Simulation summary

| Compound | Method | Remark | Ed (hopping, second easiest direction) [eV] |
|---|---|---|---|
| single palladium adatom on a bare GaAs(110) surface | r²SCAN+rVV10 | this method missed its lab check on barriers; it lies within the top layers, so is no ordinary adatom; the saddle lies beneath the surface | 1.082 |